DFT results

| compound | case | theory | remark | enthalpy change from the free reactants at 298 K [kJ mol⁻¹] |
|---|---|---|---|---|
| encounter complex of Co(CO)2(NO) and HCl en route to the oxidative-addition product CoHCl(CO)2(NO) in the gas phase | singlet | ωB97M-V//ωB97X-D3(BJ) | not checked against measurements; spin-contaminated | -4.3 |